* wurtzite GeC (P63mc): LDA calculated band gap 2.31 eV
* InSn (P4/nmm), 4 + 4 superlattice: PBEsol calculated band gap 0.00 eV; vs experiment: InSn (phase not stated): band gap = 0 eV (a metal, no gap)
* Sr2AlInBi4 (P4/mmm), 1 + 1 superlattice: HISS+SOC calculated band gap 0.00 eV
* intermetallic Ta4VW (Pmmm), superlattice with 1/1 periodicity: HSE06 calculated band gap 0.00 eV